Calculated properties

At the binary-encounter-Bethe (BEB) theory on G0W0 levels//ωB97X-D3(BJ) level, gaseous Rh(OAc)3 (name: tris(acetato)rhodium) (remark: not checked against measurements) shows a total electron-impact ionization cross section at 10 eV of 0.0927 Å², a total electron-impact ionization cross section at 12 eV of 0.811 Å², a total electron-impact ionization cross section at 15 eV of 3.14 Å², a total electron-impact ionization cross section at 20 eV of 8.96 Å², a total electron-impact ionization cross section at 30 eV of 18.2 Å² and a total electron-impact ionization cross section at 50 eV of 26.7 Å². According to binary-encounter-Bethe (BEB) theory on G0W0 levels//ωB97X-D3(BJ), gaseous SiH2(PH3) (name: dihydrido(phosphine)silicon) (remark: not checked against measurements) has a total electron-impact ionization cross section at 10 eV of 0.699 Å², a total electron-impact ionization cross section at 12 eV of 1.54 Å², a total electron-impact ionization cross section at 15 eV of 3.12 Å², a total electron-impact ionization cross section at 20 eV of 5.72 Å², a total electron-impact ionization cross section at 30 eV of 8.77 Å² and a total electron-impact ionization cross section at 50 eV of 10.3 Å². According to binary-encounter-Bethe (BEB) theory on G0W0 levels//ωB97X-D3(BJ), gaseous Si(OMe)3(OPh) (name: trimethoxy(phenoxy)silane) (remark: not checked against measurements) has a total electron-impact ionization cross section at 10 eV of 0.397 Å², a total electron-impact ionization cross section at 12 eV of 1.29 Å², a total electron-impact ionization cross section at 15 eV of 4.15 Å², a total electron-impact ionization cross section at 20 eV of 10.6 Å², a total electron-impact ionization cross section at 30 eV of 20.8 Å² and a total electron-impact ionization cross section at 50 eV of 29.7 Å². At the binary-encounter-Bethe (BEB) theory on G0W0 levels//ωB97X-D3(BJ) level, gaseous CClBrI (name: bromochloroiodomethyl radical) (remark: not checked against measurements) shows a total electron-impact ionization cross section at 10 eV of 0.189 Å², a total electron-impact ionization cross section at 12 eV of 1.10 Å², a total electron-impact ionization cross section at 15 eV of 3.44 Å², a total electron-impact ionization cross section at 20 eV of 7.14 Å², a total electron-impact ionization cross section at 30 eV of 11.7 Å² and a total electron-impact ionization cross section at 50 eV of 14.7 Å². At the binary-encounter-Bethe (BEB) theory on G0W0 levels//ωB97X-D3(BJ) level, gaseous HfCp2F2 (name: bis(cyclopentadienyl)difluorohafnium) (remark: not checked against measurements) shows a total electron-impact ionization cross section at 10 eV of 0.420 Å², a total electron-impact ionization cross section at 12 eV of 1.64 Å², a total electron-impact ionization cross section at 15 eV of 4.20 Å², a total electron-impact ionization cross section at 20 eV of 10.2 Å², a total electron-impact ionization cross section at 30 eV of 19.4 Å² and a total electron-impact ionization cross section at 50 eV of 27.2 Å². According to binary-encounter-Bethe (BEB) theory on G0W0 levels//ωB97X-D3(BJ), gaseous BCl2 (name: boron dichloride) (remark: not checked against measurements) has a total electron-impact ionization cross section at 10 eV of 0.0909 Å², a total electron-impact ionization cross section at 12 eV of 0.279 Å², a total electron-impact ionization cross section at 15 eV of 1.11 Å², a total electron-impact ionization cross section at 20 eV of 3.18 Å², a total electron-impact ionization cross section at 30 eV of 5.97 Å² and a total electron-impact ionization cross section at 50 eV of 8.14 Å². According to binary-encounter-Bethe (BEB) theory on G0W0 levels//ωB97X-D3(BJ), gaseous BMe3(NHMe2) (name: (dimethylamine)trimethylboron) (remark: not checked against measurements) has a total electron-impact ionization cross section at 10 eV of 0.0687 Å², a total electron-impact ionization cross section at 12 eV of 0.730 Å², a total electron-impact ionization cross section at 15 eV of 2.89 Å², a total electron-impact ionization cross section at 20 eV of 7.74 Å², a total electron-impact ionization cross section at 30 eV of 14.8 Å² and a total electron-impact ionization cross section at 50 eV of 20.3 Å². According to binary-encounter-Bethe (BEB) theory on G0W0 levels//ωB97X-D3(BJ), gaseous SbEt3 (name: triethylantimony) (remark: not checked against measurements) has a total electron-impact ionization cross section at 10 eV of 0.564 Å², a total electron-impact ionization cross section at 12 eV of 1.72 Å², a total electron-impact ionization cross section at 15 eV of 4.39 Å², a total electron-impact ionization cross section at 20 eV of 9.98 Å², a total electron-impact ionization cross section at 30 eV of 17.7 Å² and a total electron-impact ionization cross section at 50 eV of 23.1 Å². According to binary-encounter-Bethe (BEB) theory on G0W0 levels//ωB97X-D3(BJ), gaseous P(OH)3 (name: trihydroxyphosphine) (remark: not checked against measurements) has a total electron-impact ionization cross section at 10 eV of 0.00257 Å², a total electron-impact ionization cross section at 12 eV of 0.243 Å², a total electron-impact ionization cross section at 15 eV of 0.926 Å², a total electron-impact ionization cross section at 20 eV of 2.62 Å², a total electron-impact ionization cross section at 30 eV of 5.40 Å² and a total electron-impact ionization cross section at 50 eV of 8.04 Å². According to binary-encounter-Bethe (BEB) theory on G0W0 levels//ωB97X-D3(BJ), gaseous Te(NH2)2 (name: diamidotellurium) (remark: not checked against measurements) has a total electron-impact ionization cross section at 10 eV of 0.672 Å², a total electron-impact ionization cross section at 12 eV of 1.65 Å², a total electron-impact ionization cross section at 15 eV of 3.29 Å², a total electron-impact ionization cross section at 20 eV of 5.71 Å², a total electron-impact ionization cross section at 30 eV of 8.86 Å² and a total electron-impact ionization cross section at 50 eV of 11.0 Å². According to binary-encounter-Bethe (BEB) theory on G0W0 levels//ωB97X-D3(BJ), gaseous MoCl5(py) (name: pentachloro(pyridine)molybdenum) (remark: not checked against measurements) has a total electron-impact ionization cross section at 10 eV of 0.0695 Å², a total electron-impact ionization cross section at 12 eV of 1.45 Å², a total electron-impact ionization cross section at 15 eV of 6.13 Å², a total electron-impact ionization cross section at 20 eV of 14.5 Å², a total electron-impact ionization cross section at 30 eV of 25.8 Å² and a total electron-impact ionization cross section at 50 eV of 34.6 Å². According to binary-encounter-Bethe (BEB) theory on G0W0 levels//ωB97X-D3(BJ), gaseous SbMe2(iPr) (name: isopropyldimethylantimony) (remark: not checked against measurements) has a total electron-impact ionization cross section at 10 eV of 0.497 Å², a total electron-impact ionization cross section at 12 eV of 1.54 Å², a total electron-impact ionization cross section at 15 eV of 3.86 Å², a total electron-impact ionization cross section at 20 eV of 8.83 Å², a total electron-impact ionization cross section at 30 eV of 15.5 Å² and a total electron-impact ionization cross section at 50 eV of 20.2 Å². At the binary-encounter-Bethe (BEB) theory on G0W0 levels//ωB97X-D3(BJ) level, gaseous As(SiH3)3 (name: tris(silyl)arsine) (remark: not checked against measurements) shows a total electron-impact ionization cross section at 10 eV of 0.121 Å², a total electron-impact ionization cross section at 12 eV of 1.16 Å², a total electron-impact ionization cross section at 15 eV of 4.12 Å², a total electron-impact ionization cross section at 20 eV of 9.06 Å², a total electron-impact ionization cross section at 30 eV of 15.2 Å² and a total electron-impact ionization cross section at 50 eV of 18.5 Å². At the binary-encounter-Bethe (BEB) theory on G0W0 levels//ωB97X-D3(BJ) level, gaseous GeH3(NHtBu) (name: (tert-butylamino)germane) (remark: not checked against measurements) shows a total electron-impact ionization cross section at 10 eV of 0.168 Å², a total electron-impact ionization cross section at 12 eV of 0.519 Å², a total electron-impact ionization cross section at 15 eV of 2.55 Å², a total electron-impact ionization cross section at 20 eV of 6.97 Å², a total electron-impact ionization cross section at 30 eV of 13.3 Å² and a total electron-impact ionization cross section at 50 eV of 18.1 Å². At the binary-encounter-Bethe (BEB) theory on G0W0 levels//ωB97X-D3(BJ) level, gaseous Mg(iPr)Cl (name: chloro(isopropyl)magnesium) (remark: not checked against measurements) shows a total electron-impact ionization cross section at 10 eV of 0.204 Å², a total electron-impact ionization cross section at 12 eV of 0.754 Å², a total electron-impact ionization cross section at 15 eV of 2.86 Å², a total electron-impact ionization cross section at 20 eV of 6.68 Å², a total electron-impact ionization cross section at 30 eV of 11.7 Å² and a total electron-impact ionization cross section at 50 eV of 15.2 Å². According to binary-encounter-Bethe (BEB) theory on G0W0 levels//ωB97X-D3(BJ), gaseous Pt(C2H4)(CO)3 (name: tricarbonyl(ethylene)platinum) (remark: not checked against measurements) has a total electron-impact ionization cross section at 10 eV of 0.551 Å², a total electron-impact ionization cross section at 12 eV of 1.56 Å², a total electron-impact ionization cross section at 15 eV of 3.38 Å², a total electron-impact ionization cross section at 20 eV of 7.45 Å², a total electron-impact ionization cross section at 30 eV of 14.1 Å² and a total electron-impact ionization cross section at 50 eV of 19.8 Å².